| formula | symmetry | functional | result |
|---|---|---|---|
| ScRuSi | P-62m | r2SCAN | mean vibrational wavenumber of the Sc sublattice 239 cm-1; mean vibrational wavenumber of the Ru sublattice 182 cm-1; mean vibrational wavenumber of the Si sublattice 330 cm-1 |
| barium metatitanate (BaTiO3) | C2/c | r2SCAN | mean vibrational wavenumber of the Ba sublattice 104 cm-1; mean vibrational wavenumber of the Ti sublattice 333 cm-1; mean vibrational wavenumber of the O sublattice 392 cm-1 |
| ordered In1.5Ga0.5O3 | Ia-3 | r2SCAN | mean vibrational wavenumber of the In sublattice 180 cm-1; mean vibrational wavenumber of the Ga sublattice 208 cm-1; mean vibrational wavenumber of the O sublattice 438 cm-1 |
| marcasite-type nickel diarsenide | - | r2SCAN | mean vibrational wavenumber of the Ni sublattice 228 cm-1; mean vibrational wavenumber of the As sublattice 183 cm-1 |
| beta-Gd2B4O9 | - | r2SCAN | mean vibrational wavenumber of the Gd sublattice 134 cm-1; mean vibrational wavenumber of the B sublattice 858 cm-1; mean vibrational wavenumber of the O sublattice 552 cm-1 |
| Gd5Y3O12 | I2_12_12_1 | r2SCAN | mean vibrational wavenumber of the Gd sublattice 146 cm-1; mean vibrational wavenumber of the Y sublattice 192 cm-1; mean vibrational wavenumber of the O sublattice 390 cm-1 |
| Ba3Al2Si2 | Immm | r2SCAN | mean vibrational wavenumber of the Ba sublattice 76 cm-1; mean vibrational wavenumber of the Al sublattice 229 cm-1; mean vibrational wavenumber of the Si sublattice 201 cm-1 |
| BiCdO2Cl | P2_1/m | r2SCAN+rVV10 | mean vibrational wavenumber of the Bi sublattice 115 cm-1; mean vibrational wavenumber of the Cd sublattice 121 cm-1; mean vibrational wavenumber of the O sublattice 402 cm-1; mean vibrational wavenumber of the Cl sublattice 142 cm-1 |
| PbSnTe2 | R3m | r2SCAN+rVV10 | mean vibrational wavenumber of the Pb sublattice 59 cm-1; mean vibrational wavenumber of the Sn sublattice 82 cm-1; mean vibrational wavenumber of the Te sublattice 85 cm-1 |
| NdAuGe | P6_3mc | r2SCAN | mean vibrational wavenumber of the Nd sublattice 97 cm-1; mean vibrational wavenumber of the Au sublattice 82 cm-1; mean vibrational wavenumber of the Ge sublattice 155 cm-1 |
| ScAuGe | P63mc | r2SCAN | mean vibrational wavenumber of the Sc sublattice 188 cm-1; mean vibrational wavenumber of the Au sublattice 85 cm-1; mean vibrational wavenumber of the Ge sublattice 172 cm-1 |
| MnP4O11 | P21/c | r2SCAN+U | mean vibrational wavenumber of the Mn sublattice 192 cm-1; mean vibrational wavenumber of the P sublattice 636 cm-1; mean vibrational wavenumber of the O sublattice 528 cm-1 |
| CaV(BO3)2 | P-1 | r2SCAN+U | mean vibrational wavenumber of the Ca sublattice 202 cm-1; mean vibrational wavenumber of the V sublattice 317 cm-1; mean vibrational wavenumber of the B sublattice 879 cm-1; mean vibrational wavenumber of the O sublattice 501 cm-1 |
| sigma-Ta2Al | P4_2/mnm | r2SCAN | mean vibrational wavenumber of the Ta sublattice 131 cm-1; mean vibrational wavenumber of the Al sublattice 309 cm-1 |
| AgRu(SO4)2 | C2/m | r2SCAN | mean vibrational wavenumber of the Ag sublattice 71 cm-1; mean vibrational wavenumber of the Ru sublattice 239 cm-1; mean vibrational wavenumber of the S sublattice 666 cm-1; mean vibrational wavenumber of the O sublattice 510 cm-1 |
| cubic perovskite thallium manganese trifluoride | - | r2SCAN+U | mean vibrational wavenumber of the Tl sublattice 46 cm-1; mean vibrational wavenumber of the Mn sublattice 204 cm-1; mean vibrational wavenumber of the F sublattice 212 cm-1 |
| In3Se4 | R-3m | r2SCAN+rVV10 | mean vibrational wavenumber of the In sublattice 104 cm-1; mean vibrational wavenumber of the Se sublattice 130 cm-1 |
| MnPd4 | I4/m | r2SCAN | mean vibrational wavenumber of the Mn sublattice 164 cm-1; mean vibrational wavenumber of the Pd sublattice 139 cm-1 |
| ordered CdSn0.5Si0.5As2 | I-42m | r2SCAN+rVV10 | average phonon frequency 167 cm-1; Debye temperature from the mean phonon frequency 320 K; widest phononic band gap 117 cm-1; zero-point vibrational energy (ZPVE) 31.0 meV/atom; heat capacity per unit mass at constant volume and 298 K 0.277 J g⁻¹ K⁻¹ |
| Sc5Sb4S | I4/mmm | r2SCAN | mean vibrational wavenumber of the Sc sublattice 176 cm-1; mean vibrational wavenumber of the Sb sublattice 125 cm-1; mean vibrational wavenumber of the S sublattice 190 cm-1 |
| K3SbO3 | P2_13 | r2SCAN | mean vibrational wavenumber of the K sublattice 130 cm-1; mean vibrational wavenumber of the Sb sublattice 162 cm-1; mean vibrational wavenumber of the O sublattice 340 cm-1 |
| LaBiCu2O2S2 | P4mm | r2SCAN | mean vibrational wavenumber of the La sublattice 134 cm-1; mean vibrational wavenumber of the Bi sublattice 99 cm-1; mean vibrational wavenumber of the Cu sublattice 86 cm-1; mean vibrational wavenumber of the O sublattice 375 cm-1; mean vibrational wavenumber of the S sublattice 218 cm-1 |
| naquite (iron monosilicide) | - | r2SCAN | mean vibrational wavenumber of the Fe sublattice 252 cm-1; mean vibrational wavenumber of the Si sublattice 322 cm-1 |
| ordered Hg0.5Zn0.5O | Pna2_1 | r2SCAN | mean vibrational wavenumber of the Hg sublattice 91 cm-1; mean vibrational wavenumber of the Zn sublattice 184 cm-1; mean vibrational wavenumber of the O sublattice 399 cm-1 |